DFT results

Crystal, Space group, Functional, V/N [Å³ per atom]
SnZrO4, I-4m2, rigid-ion Morse (force field), 13.8
WNb, Pm-3m, r²SCAN+D3(BJ), 16.6